Computed values

1. Br4CdPb in P212121, No. 19: r2SCAN+rVV10 density 5.54 g/cm³, energy above competing phases 63 meV/atom, cohesive energy 2.72 eV/atom